{"compound": "methylated a-SiO₂ representing SiOCH, with surface densities of 2.8 nm⁻² for Si-CH₃ and 1.4 nm⁻² for OH", "system": "tris(tert-butoxy)(hydroxy)silane adsorbed, 1.45 nm² supercell", "method": "HSE06-D3(BJ)//r²SCAN+rVV10", "remark": "not checked against measurements; one patch of a glass that a learned potential made; the slab may have a lower form", "molecular ΔE_ads (negative for binding) [eV]": -1.19}